| Crystal | Case | Method | Remark | Result |
|---|---|---|---|---|
| amorphous Al2O3 with 7.2 OH/nm² | reaction Mo(CO)6 → Mo(CO)5* + CO at a full inhibitor layer of 2,2,6,6-tetramethyl-3,5-heptanedione (enol) (bound by Hthd + OH* → C11H19O2* + H2O; 1.8 per nm²), 1.11 nm² supercell, gas pressure 10 Pa | transition-state theory on ωB97M-V//r2SCAN+rVV10 | not checked against measurements; a structure isn't fully relaxed; from a constrained structure, not a true saddle; one patch of a glass that a learned potential made; the final products' energy is unknown; the slab has a lower form; with estimated vibrations | log10 of the net rate per site in s⁻¹, ignoring competing reactions (150 °C) -51.6; log10 of the net rate per site in s⁻¹, ignoring competing reactions (250 °C) -41.8; log10 of the net rate per site in s⁻¹, ignoring competing reactions (350 °C) -35.1 |
| bare Cu(111) | reaction HfCp(NMe2)3 → C11H22HfN3* + H* (by C-H scission; HfCp(NMe2)3 = (cyclopentadienyl)tris(dimethylamido)hafnium) at a full inhibitor layer of methanethiol (bound by MeSH → CH3S* + ½ H2; 6.1 per nm²), less one molecule per cell,, 1.48 nm² cell, gas at 10 Pa | transition-state theory on rev-vdW-DF2//r2SCAN+rVV10 | not checked against measurements; a product has no bond to the surface, and might desorb; an unconfirmed saddle; assumes that the H is carried off; the inhibitors move aside, over an unknown barrier; with estimated vibrations | log10 of the net rate per site in s⁻¹, ignoring competing reactions (150 °C) -4.6; log10 of the net rate per site in s⁻¹, ignoring competing reactions (250 °C) -4.2; log10 of the net rate per site in s⁻¹, ignoring competing reactions (350 °C) -3.9 |
| clean Mo(110) | reaction aniline → NHPh* + H* (by N-H scission), 1.12 nm² supercell, gas pressure 10 Pa | transition-state theory on r2SCAN+rVV10 | this method missed its lab check on sticking probabilities; assumes that the H is carried off | log10 of the net rate per site in s⁻¹, ignoring competing reactions (150 °C) 4.1; log10 of the net rate per site in s⁻¹, ignoring competing reactions (250 °C) 4.4; log10 of the net rate per site in s⁻¹, ignoring competing reactions (350 °C) 4.3; log10 of the net rate per site in s⁻¹, ignoring competing reactions (450 °C) 4.3 |
| clean Ru(0001) | reaction HfCpCl3 → Hf(C5H5)Cl2* + Cl* (HfCpCl3 = trichloro(cyclopentadienyl)hafnium) at a full inhibitor layer of acetic acid (bound by AcOH → C2H3O2* + ½ H2; 7.6 per nm²), less one molecule per cell,, 1.57 nm² supercell, gas pressure 10 Pa | transition-state theory on rev-vdW-DF2//r2SCAN+rVV10 | not checked against measurements; from a constrained structure, not a true saddle; the final products' energy is unknown; the inhibitors move aside, over an unknown barrier; with estimated vibrations | log10 of the net rate per site in s⁻¹, ignoring competing reactions (150 °C) -36.1; log10 of the net rate per site in s⁻¹, ignoring competing reactions (250 °C) -29.6; log10 of the net rate per site in s⁻¹, ignoring competing reactions (350 °C) -25.2 |
| dimerized Si(100)-(2×1) surface saturated with one H atom per dimer atom | reaction SiCl4 → SiCl3* + Cl* (opening one of the surface's Si-Si bonds), 1.18 nm² supercell, gas pressure 10 Pa | transition-state theory on rev-vdW-DF2//r2SCAN+rVV10 | this method missed its lab check on sticking probabilities; other bonds change too; with estimated vibrations | log10 of the net rate per site in s⁻¹, ignoring competing reactions (150 °C) -19.9; log10 of the net rate per site in s⁻¹, ignoring competing reactions (250 °C) -16.1; log10 of the net rate per site in s⁻¹, ignoring competing reactions (350 °C) -13.4; log10 of the net rate per site in s⁻¹, ignoring competing reactions (450 °C) -11.7 |
| clean W(110) | reaction HfCl4 → HfCl3* + Cl* at a full inhibitor layer of butylphosphonic acid (bound by BuPO3H2 → PC4H10O3* + ½ H2; 5.4 per nm²), less one molecule per cell,, 1.48 nm² supercell, gas pressure 10 Pa | transition-state theory on r2SCAN+rVV10 | not checked against measurements; from a constrained structure, not a true saddle; the inhibitors move aside, over an unknown barrier; the product can fall back, so it assumes a further step that takes 1 s; the reference layer relaxed to a lower form; the top may be a constrained point on the way into the layer; with estimated vibrations | log10 of the net rate per site in s⁻¹, ignoring competing reactions (150 °C) -5.4; log10 of the net rate per site in s⁻¹, ignoring competing reactions (250 °C) -6.8; log10 of the net rate per site in s⁻¹, ignoring competing reactions (350 °C) -7.9 |
| amorphous SiO2 with 4.1 OH/nm² | reaction O-H* + CoCp2 → O-Co(C5H5)* + CpH (CoCp2 = bis(cyclopentadienyl)cobalt) at a full inhibitor layer of acetic acid (bound by AcOH + OH* → C2H3O2* + H2O; 3.4 per nm²), 1.45 nm² supercell, gas pressure 10 Pa | transition-state theory on rev-vdW-DF2//r2SCAN+rVV10 | not checked against measurements; an unconfirmed saddle; one patch of a glass that a learned potential made; the slab has a lower form; with estimated vibrations | log10 of the net rate per site in s⁻¹, ignoring competing reactions (150 °C) -12.2; log10 of the net rate per site in s⁻¹, ignoring competing reactions (250 °C) -10.1; log10 of the net rate per site in s⁻¹, ignoring competing reactions (350 °C) -8.7 |
| a-Si3N4 with 4.3 NH2/nm² and 4.3 NH/nm² | reaction N-H* + Ru(EtCp)2 → N-Ru(EtCp)* + EtCpH (Ru(EtCp)2 = bis(ethylcyclopentadienyl)ruthenium) at a full inhibitor layer of CF3COOH (bound by CF3COOH + NH2* → C2O2F3* + NH3; 3.4 per nm²), 1.16 nm² supercell, gas pressure 10 Pa | transition-state theory on rev-vdW-DF2//r2SCAN+rVV10 | not checked against measurements; its edge-sharing tetrahedra may be unusually reactive; one patch of a glass that a learned potential made; the slab has a lower form; with estimated vibrations | log10 of the net rate per site in s⁻¹, ignoring competing reactions (150 °C) -42.8; log10 of the net rate per site in s⁻¹, ignoring competing reactions (250 °C) -34.9; log10 of the net rate per site in s⁻¹, ignoring competing reactions (350 °C) -29.5 |
| disordered RuO2 layer on Ru(0001), with 3.8 OH per nm² (a model of ruthenium's native oxide) | reaction O-[C4H12NSi]* + MoCl5 → O-MoCl4* + [C4H12NSi]Cl* at a full inhibitor layer of bis(dimethylamino)dimethylsilane (bound by SiMe2(NMe2)2 + H* → SiC4H12N* + C2H7N; 1.9 per nm²), less one molecule per cell,, 1.57 nm² supercell, gas pressure 10 Pa | transition-state theory on optB88-vdW//r2SCAN+rVV10 | not checked against measurements; a lower path may exist; from a constrained structure, not a true saddle; its electronic state is in doubt; one patch of a glass that a learned potential made; the final products' energy is unknown; with estimated vibrations | log10 of the net rate per site in s⁻¹, ignoring competing reactions (250 °C) -37.0; log10 of the net rate per site in s⁻¹, ignoring competing reactions (400 °C) -25.8; log10 of the net rate per site in s⁻¹, ignoring competing reactions (550 °C) -18.7 |
| clean Pt(111) | reaction RuCpEt(CO)2 → C9H9O2Ru* + H* (by C-H scission; RuCpEt(CO)2 = dicarbonyl(cyclopentadienyl)(ethyl)ruthenium), 1.07 nm² supercell, gas pressure 10 Pa | transition-state theory on rev-vdW-DF2//r2SCAN+rVV10 | this method missed its lab check on sticking probabilities; assumes that the H is carried off; its electronic state is in doubt; with estimated vibrations | log10 of the net rate per site in s⁻¹, ignoring competing reactions (150 °C) 4.2; log10 of the net rate per site in s⁻¹, ignoring competing reactions (250 °C) 4.2; log10 of the net rate per site in s⁻¹, ignoring competing reactions (350 °C) 4.1; log10 of the net rate per site in s⁻¹, ignoring competing reactions (450 °C) 4.1 |
| hydroxylated m-ZrO2(-111), bridging OH coverage 4.5 nm⁻² | reaction Ru(tmm)(CO)3 → Ru(tmm)(CO)2* + CO (Ru(tmm)(CO)3 = tricarbonyl(trimethylenemethane)ruthenium) at a full inhibitor layer of butanethiol (bound by BuSH + OH* → C4H9S* + H2O; 3.0 per nm²), 1.33 nm² supercell, gas pressure 10 Pa | transition-state theory on ωB97M-V//r2SCAN+rVV10 | not checked against measurements; a spectator ligand has slipped on or left its metal; an unconfirmed saddle; the separated products may be too high; with estimated vibrations | log10 of the net rate per site in s⁻¹, ignoring competing reactions (150 °C) -13.1; log10 of the net rate per site in s⁻¹, ignoring competing reactions (250 °C) -10.8; log10 of the net rate per site in s⁻¹, ignoring competing reactions (350 °C) -9.1 |
| bare TiN(100) | reaction Ru(EtCp)(dmpd) → Ru(EtCp)* + dmpd* (Ru(EtCp)(dmpd) = (2,4-dimethylpentadienyl)(ethylcyclopentadienyl)ruthenium), 1.16 nm² cell, gas at 10 Pa | transition-state theory on r2SCAN+rVV10 | this method missed its lab check on sticking probabilities; a higher saddle may lie on the way; crowded by its periodic images; the product can fall back, so it assumes a further step that takes 1 s | log10 of the net rate per site in s⁻¹, ignoring competing reactions (150 °C) -2.9; log10 of the net rate per site in s⁻¹, ignoring competing reactions (250 °C) -2.9; log10 of the net rate per site in s⁻¹, ignoring competing reactions (350 °C) -4.5; log10 of the net rate per site in s⁻¹, ignoring competing reactions (450 °C) -5.7 |
| amorphous WO3 with 4.1 OH per nm² (a model of tungsten's native oxide) | reaction O-H* + Ru(EtCp)2 → O-Ru(EtCp)* + EtCpH (Ru(EtCp)2 = bis(ethylcyclopentadienyl)ruthenium) at a full inhibitor layer of bis(dimethylamino)dimethylsilane (bound by SiMe2(NMe2)2 + 2 H* → SiC4H13N* + C2H7N; 2.0 per nm²), less one molecule per cell,, 1.46 nm² cell, gas at 10 Pa | transition-state theory on optB88-vdW//r2SCAN+rVV10 | not checked against measurements; from a constrained structure, not a true saddle; one patch of a glass that a learned potential made; with estimated vibrations | log10 of the net rate per site in s⁻¹, ignoring competing reactions (150 °C) -9.2; log10 of the net rate per site in s⁻¹, ignoring competing reactions (250 °C) -6.6; log10 of the net rate per site in s⁻¹, ignoring competing reactions (350 °C) -5.7 |
| amorphous HfO2 with 6.7 OH per nm² | reaction OH* + AcOH → OAc* + H2O (AcOH = acetic acid), 1.19 nm² cell, gas at 10 Pa | transition-state theory on optB88-vdW//r2SCAN+rVV10 | r2SCAN+rVV10 missed its lab check on sticking probabilities; one patch of a glass that a learned potential made; with estimated vibrations | log10 of the net rate per site in s⁻¹, ignoring competing reactions (150 °C) 4.5; log10 of the net rate per site in s⁻¹, ignoring competing reactions (250 °C) 4.5; log10 of the net rate per site in s⁻¹, ignoring competing reactions (350 °C) 4.4; log10 of the net rate per site in s⁻¹, ignoring competing reactions (450 °C) 4.4 |
| amorphous Ta2O5 with 4.7 OH per nm² | reaction [C2H5O]* + MoO2Cl2 → Cl* + [C2H5O]MoO2Cl at a full inhibitor layer of ethanol (bound by EtOH + OH* → C2H5O* + H2O; 4.7 per nm²), 1.27 nm² cell, gas at 10 Pa | transition-state theory on rev-vdW-DF2//r2SCAN+rVV10 | not checked against measurements; from a constrained structure, not a true saddle; one patch of a glass that a learned potential made; the adsorbed product is only the whole precursor, with a bridging ligand; the products lie above the transition state; the slab has a lower form; with estimated vibrations | log10 of the net rate per site in s⁻¹, ignoring competing reactions (250 °C) 1.7; log10 of the net rate per site in s⁻¹, ignoring competing reactions (400 °C) 0.9; log10 of the net rate per site in s⁻¹, ignoring competing reactions (550 °C) 0.5 |